C<sub>6</sub>H<sub>22</sub>Cl<sub>7</sub>N<sub>4</sub>Rh (C2/c) by r2SCAN+rVV10 shifted to the HSE06 gap → direct absorption onset at α = 1 μm⁻¹ 3.89 eV, computed E<sub>onset</sub> − E<sub>g</sub> 0.27 eV, direct absorption onset at α = 10 μm⁻¹ 4.89 eV, α at 589 nm (direct transitions only) 0.00 per μm, limiting efficiency of a 0.5-micrometre-thick solar cell based on the direct absorption spectrum 0.2 %